Calculated properties

| compound | symmetry | system | method | remark | result |
|---|---|---|---|---|---|
| OH-terminated amorphous TiO2 (4.1 OH nm⁻²) | - | inhibitor layer of pyridine (bound by pyridine + H* → C5H6N*), supercell area of 1.46 nm² | r2SCAN+rVV10 | this method missed its lab check on layers' densities and losses; one more molecule would fit; one patch of a glass that a learned potential made | saturation coverage θ_sat (filled until no sites remain or further molecules gain over 0.5 eV less than the first) 1.4 molecules per nm² |
| near-interface Sb_Si defect on a Si DB site (three N neighbors) in the SiO2/Si3N4 stack | - | 6.8 Å into the a-Si3N4 from interface 1 | HSE06 | one site in one model | total spin magnetic moment (q = +1) 1 μ_B; shortest bond distance from the Sb atom, to a neighbouring N, charge state +1 2.001 Å; IAO partial charge on Sb (charge state +1) 1.47 e; highest Hirshfeld atomic spin density, on Sb, q = +1 0.31 μ_B |
| bulk SnF4 | I4/mmm | etch reaction SnF4(s) + Hhfac(g) → SnF3(hfac)(g) + HF(g) | rev-vdW-DF2//r2SCAN+rVV10 | only r2SCAN+rVV10 has a lab check's verdict | overall reaction energy per removed atom 1.38 eV |
| amorphous InGaZnO4 generated with a cooling rate of 270 K/ps | - | O atom (of a hydroxyl; neighbours Zn at 1.99 Å (which has 4 O), In at 2.17 Å (6 O), In at 2.45 Å (6 O); H at 1.006 Å; 1.01 Å from the defect) at interstitial H (charge -1; as a hydroxyl; nearest metals Ga at 2.5 Å, Zn at 2.6 Å, Zn at 2.7 Å, In at 2.7 Å and Zn at 2.8 Å) | r²SCAN | such values missed their lab check; a learned potential made the glass; it may ionize in a larger cell; metals trap two of the electrons, and in HSE06 such forms are almost never as stable as charge +1; includes a lasting rearrangement of the glass | NQCC C_Q for ¹⁷O -3.89 MHz; asymmetry parameter of the nuclear quadrupole interaction 0.52 |